compound	symmetry	case	functional	remark	result
Ga3Bi intermetallic	#99	antimony substituting for bismuth, 1 in 8	HSE06	-	density of states within about 0.4 eV of the Fermi energy 0.403 states/eV per atom
indium aluminum telluride (InAlTe3)	#14	-	r²SCAN+rVV10	-	calculated bandgap 0.94 eV
HfZrAg intermetallic	#123	(1 1 0) face, 4.5 Å film	r2SCAN	-	density of states within about 0.2 eV of the Fermi energy 1.252 states/eV per atom
thallium copper titanium selenide (TlCuTiSe3)	#11	-	r2SCAN	-	average distance from Tl to its 6 nearest neighbors 3.310 Å
Ag3PSe4	#31	germanium substituting for silver (site 2 of 2), 1 in 12	HSE06	-	calculated maximum gap around the Fermi energy 0.894 eV; calculated energy gap between occupied and unoccupied states 0.000 eV
calcium vanadium oxide (Ca6VO8)	#225	copper substituting for calcium, 1 in 12	r2SCAN	-	spin polarization near the Fermi level 94.84 %; total magnetic moment per cell 1 μ_B; maximum local spin moment 0.588 μ_B
Rb4OBr2	#139	(1 0 0) face, 10.8 Å film	r2SCAN	-	ionisation energy 2.30 eV
hafnium vanadium oxide (HfVO4)	#109	-	r2SCAN	-	E_f -3.21 eV/atom
Mg3YLu3Co2 intermetallic	#6	-	r2SCAN	-	average volume per atom 22.7 A^3/atom
TiMoAl6 intermetallic	#123	mercury substituting for aluminum (next to 8 Al and 4 Ti), 1 in 24	LDA	doubtful: it includes the strain energy of another functional's geometry	substitution energy 0.97 eV
La2GeI2	R-3m	Te substituting for I, 12.5% Te	LDA	doubtful: the moment doesn't fit the electron count, so bands are partly filled on this k-mesh	total magnetic moment per cell 0.556 μ_B; maximum local spin moment 0.186 μ_B
ordered In0.875Ga0.125P0.5As0.5	#160	neutral phosphorus interstitial, 48-atom cell	TM	-	calculated energy gap between occupied and unoccupied states 0.000 eV